* amorphous Al2O3 with 7.2 OH per nm², reaction [CHO2]* + Mo(CO)6 → [CHO2]Mo(CO)5* + CO at a full inhibitor layer of HCOOH (bound by HCOOH + OH* → CHO2* + H2O; 4.5 per nm²), less one molecule per cell,, 1.11 nm² cell: ωB97M-V//r2SCAN+rVV10 (remark: not checked against measurements; one patch of a glass that a learned potential made; the slab has a lower form) reaction energy (from the separated reactants to the adsorbed products) 0.00 eV, reaction energy (from the separated reactants to the separated products) 0.02 eV
* bare Cu(111), reaction Hacac → C5H7O2* + H* (by C-H scission; Hacac = acetylacetone (enol)), 0.88 nm² cell: rev-vdW-DF2//r2SCAN+rVV10 (remark: r2SCAN+rVV10 missed its lab check on barriers) activation barrier (from the adsorbed state) 1.07 eV, transition-state energy (relative to the separated reactants) 0.54 eV